DFT results

[GGA-PBEsol] CaMgPd2Si2 [P-3m1]: lowest q = 0 optical phonon frequency ν_opt (minus sign if imaginary) = 86.36 cm^-1, ρab (phonon-limited, 300 K) = 12.82 μΩ·cm, phonon-limited resistivity along the c axis at 300 K = 75.88 μΩ·cm, electron-phonon interaction constant lambda = 0.565, mean free path of electrons at 300 K = 7.234 nm